one Se atom on a suspended h-BN monolayer with a N-centred tetravacancy (the N and its three nearest neighbours removed) | r²SCAN+rVV10 (remark: barely checked against measurements) | energy required to remove the atom from its most stable site to the free-atom state 6.05 eV
CH₃OH* → CH₂OH* + H* on the Al-terminated NiAl(100) surface | optB88-vdW//rev-vdW-DF2 (remark: the same calculation in rev-vdW-DF2 missed its lab check) | forward barrier Ea,fwd, referenced to the adsorbed reactant 1.26 eV | ETS − E(gas-phase reactant) 0.20 eV
polar orthorhombic ZrO₂ (space group Pca2_1) with 12.5% of the cations replaced by Sc and 6.25% by W, zero stress, single Zr₂₆Sc₄W₂O₆₄ SQS, homogeneous polarization switching via the tetragonal phase | r²SCAN+rVV10 (remark: this method missed its lab check; real films switch at far lower fields) | intrinsic Ec from the steepest slope of the path (forward) 8.2 MV/cm | intrinsic Ec from the steepest slope of the path (backward) 6.8 MV/cm
H₂O* → OH* + H* on EtCp-precovered Mo(110) (2.3 EtCp/nm²), surface cell area 1.75 nm² | RPBE//rev-vdW-DF2 | Ea,rev (from separately adsorbed products) 1.64 eV
reaction Rh(EtCp)(chd)* → Rh(chd)* + (EtCp)* on Rh(111) precovered with 1.3 (EtCp) per nm², 1.57 nm² cell, chd: 1,3-cyclohexadiene | RPBE//rev-vdW-DF2 (remark: the path may rise further; only an estimate, as no saddle converged; the reactant is unbound in this method, so this means little) | forward barrier Ea,fwd, referenced to the adsorbed reactant 0.82 eV
the gas-phase protolysis TaH3Cp2 + CH3SH → TaH3(CH3S)Cp + CpH | r²SCAN-D4//ωB97X-D3(BJ) (remark: the same calculation in ωB97M-V missed its lab check on activation energies; part of the path wasn't followed, so the barrier may be higher) | enthalpy barrier at 298 K with respect to the free reactants on the singlet potential energy surface 142.9 kJ mol⁻¹
amorphous LaAlO₃ with one added Co atom, net charge 0, mean of per-cell minimum-energy sites | r²SCAN+rVV10 on r²SCAN geometries (remark: not checked against measurements; a learned potential made the glass) | solution energy relative to bulk Co 2.28 eV | E_sol vs. isolated Co atom -2.62 eV
clean Ge(001)-2×1, reaction AsH3(g) → AsH2* + H* (dissociative adsorption; AsH2 goes to the Ge atom and H to the P atom) at the two atoms of one dimer (bare Ge and bare P), 2.56 nm² cell | RPBE//r²SCAN+rVV10 (remark: not checked against measurements) | ΔE_rxn from the separated reactants to the product -0.96 eV
o-HfO₂ [Pca2₁, orthorhombic], complex of aluminum on the hafnium site and lanthanum on the hafnium site, energetically preferred configuration in each charge state | DFT (r2SCAN) (remark: not checked against measurements) | relaxation volume in charge state -2 with the Fermi level at the valence band maximum 10.1 Å3 | relaxation volume in charge state -2 with the Fermi level at the conduction band minimum 6.6 Å3 | gradient of formation energy against tensile biaxial strain, (001) plane, charge -2, p-type limit (EF at VBM) -167 meV/% | dE_f/dε (uniaxial stress ∥ [100], tensile ε > 0, q = -2, EF = E_VBM) -8 meV/%
substitutional Rh at the Co site 0.1 Å below the Co/Si-terminated CoSi(100) surface | rev-vdW-DF2 (remark: this method missed its lab check on pure metals; the clean slab may be magnetic) | formation energy of substitutional Rh on the Co site, referenced to solid Rh and ferromagnetic solid Co -0.73 eV
formation of RhH(C₂H₅)I(CO)₃ from RhH(CO)₃ and CH₃CH₂I by gas-phase oxidative addition | PBE0-D3(BJ)//ωB97X-D3(BJ) (remark: the same calculation in ωB97M-V missed its lab check on transition metals' reaction enthalpies) | ΔH_rxn at 298 K -57.5 kJ mol⁻¹
gallium nitride GaN, complex of iron on the gallium site and zinc on the gallium site, spin magnetic moments of 4 and 5 μB in charge states 0 and -1, respectively, metastable in charge state 0 | DFT (r2SCAN) | total mass-weighted distortion ΔQ (0/-1) 1.02 amu^½ Å | maximum ionic displacement between the 0 and -1 charge states 0.08 Å
β-Si₃N₄ [P6₃/m, hexagonal], technetium on the silicon site, charge -2, spin 1/2, about C1 symmetry, nucleus: Tc with 5 N at 1.96 to 2.45 Å, part of the defect and with the most spin | hybrid DFT (HSE06) (remark: transition-metal guests' couplings missed their lab check; the orbital term is left out, and may be large) | isotropic hyperfine coupling constant a_iso of ⁹⁹Tc -235 MHz | ⁹⁹Tc dipolar hyperfine constant b (A∥ = a + 2b) -114 MHz
wurtzite CdS [P6₃mc, hexagonal], gold on the cadmium site | r²SCAN+rVV10 | number of unpaired electrons (q = 0) 1 | number of unpaired electrons (q = -1) 0.0
amorphous tin zinc oxide (Sn:Zn = 1:2 in atomic ratio) with interstitial hydrogen, structure 6, 154 atoms per cell | DFT (r2SCAN) (remark: a learned potential made the glass; the activation energy is too high, to judge by measurements on In-Ga-Zn oxides) | migration energy for long-range transport measured from the global-minimum site, charge state +1 1.23 eV
Langmuir–Hinshelwood step TiI₄(a) + Si(a) → TiI₃(a) + SiI(a) on the Si/Ti-terminated (0001) face of Ti₅Si₃ | harmonic transition-state theory on optB88-vdW//rev-vdW-DF2 (remark: the same calculation in rev-vdW-DF2 missed its lab check on barriers; the program warned about an electronic state; only an estimate, as no saddle converged) | log10 of the forward rate constant in site⁻¹ s⁻¹ at 200 °C and unit coverages 7.2 | log10 of the forward rate constant in site⁻¹ s⁻¹ at 300 °C and unit coverages 8.1 | log10 of the forward rate constant in site⁻¹ s⁻¹ at 400 °C and unit coverages 8.7 | log10 of the backward rate constant in site⁻¹ s⁻¹ at 300 °C and unit coverages 0.7
Mn on the Mo site at the coincidence interface between tetragonal MoSi₂(110) and Ta-terminated TaN(0001) in the WC structure, one impurity atom per 0.71 nm², near-coincidence match of 4:9 surface cells, in-plane rotation 0.1°, misfit accommodated by straining TaN 2.8% and 2.5% | DFT (r2SCAN) (remark: not checked against measurements; an idealized interface, with no sites tried inside the TaN; the host has moments that may be an artifact; the conductor would break within itself first) | E_seg^surf for solute left on TaN after separation (reference: substitutional site in bulk MoSi₂, negative if bound) 0.07 eV
pristine Cu(111) after an uptake of 27.3 H atoms nm⁻², recoil ejection of Cu from the surface, Cu given momentum along the outward surface normal, 9 Cu-Cu and 4 Cu-H bonds to the rest of the surface, Δz = 0.98 Å below the highest atom, 0.66 nm² cell, 0 K | r²SCAN molecular dynamics (remark: this method missed its lab check on differences between elements' cohesive energies; may be off, as the trajectory didn't conserve energy well; it probably has to squeeze past another atom; from the kinematics of one elastic head-on hit from behind, so not a sputtering threshold) | binary-collision lower limit on the He ion energy needed for the threshold recoil 26.3 eV | binary-collision lower limit on the Ne ion energy needed for the threshold recoil 8.02 eV | binary-collision lower limit on the Ar ion energy needed for the threshold recoil 6.19 eV | binary-collision lower limit on the Kr ion energy needed for the threshold recoil 5.98 eV | binary-collision lower limit on the Xe ion energy needed for the threshold recoil 6.68 eV | min. e-beam energy for threshold recoil 148 keV
substitutional Mn on the Ni sublattice at the NiAl(110)/N-terminated wurtzite AlN(0001̄) coincidence interface, one impurity atom per 0.93 nm², near-coincidence match of 8:11 surface cells, in-plane rotation 12.4°, misfit accommodated by straining AlN 3.7% and -2.7% | DFT (r2SCAN) (remark: this method missed its lab check; an idealized interface, with no sites tried inside the AlN; the conductor would break within itself first) | solute-induced change in the work of separation per solute atom in the Rice-Wang model, solute on the NiAl side after fracture (negative = embrittling) -0.36 eV | segregation-induced change in W_sep per unit area (solute staying on the NiAl fracture surface) -0.06 J m⁻²
the aqueous cleavage of the Si-N bond of SiF3-NHSiH3 (a cluster model of silicon nitride) by HF2⁻, 4 further explicit waters, etchant at 1 mol/L, associative path | B3LYP-D4/C-PCM (remark: this method missed its lab check; ωB97M-V's Si-N barriers are far below those from measured etch rates) | Gibbs free energy increase at 25 °C between the two points that define the ωB97M-V barrier 28.6 kJ mol⁻¹
amorphous phase of In-Ga-Zn-O with 4:1:1 cation stoichiometry, In atom (bonded to 6 O; 2.60 Å from the defect) at interstitial H (charge +1; as a hydroxyl; nearest metals In at 2.5 Å, In at 2.6 Å, In at 2.6 Å, In at 2.7 Å and Ga at 2.8 Å) | DFT (r2SCAN) (remark: not checked against measurements; a learned potential made the glass; without the cell's charged background, about 0.2 eV higher per unit of positive charge; with the core hole its sign may differ) | initial-state In 1s binding energy relative to the average for indium in the defect-free film 0.16 eV | change in the atom's initial-state In 1s binding energy on introducing the defect 0.19 eV
amorphous SiO₂ surface with 4.1 OH groups per nm², band of the bend of OH bonded to Si (mixed with the Si-O stretch of OH bonded to Si; the lower in wavenumber of 2 such; one mode per cell) at the reacting site before the step O-H* + O-SiH3* → (O)2SiH2* + H2 (earlier: SiH3(NiPr2) binds at O-H and loses NiPr2 as HNiPr2), cell area 1.5 nm² | DFT-PBEsol (remark: not checked against measurements; one small patch, and a learned potential made the glass) | surface-normal component of the infrared intensity per cell 130 km/mol
amorphous indium-zinc oxide (1:3 In:Zn), O atom (of those within 4 Å) whose 1s level changes most at an O vacancy holding one H (charge -1; with two electrons trapped on metals) | HSE06 ΔSCF on r²SCAN geometries (remark: not checked against measurements; a learned potential made the glass; without the cell's charged background, about 0.2 eV higher per unit of positive charge; most sites may ionize in a larger cell; some sites aren't minima in HSE06; some sites include a lasting rearrangement of the glass; most sites are probably less stable than at charge +1) | O 1s ⟨ΔEb⟩ over the 3 sites with bonds to 3 Zn (zero at the mean O binding energy of the film without defects) -0.80 eV | O 1s ⟨ΔEb⟩ over the 5 sites with bonds to 4 Zn (zero at the mean O binding energy of the film without defects) -0.27 eV
cyclo[CH2CHCHCHCHCH] adsorbed on Ru(0001) precovered with 3.9 CO per nm², 1.02 nm² cell | r²SCAN+rVV10//rev-vdW-DF2 (remark: the same calculation in rev-vdW-DF2 missed its lab check on clean surfaces) | E_f (vs. CH₄(g), H₂(g)) 4.44 eV | change in adsorption energy relative to the clean surface (positive = weaker binding) 0.03 eV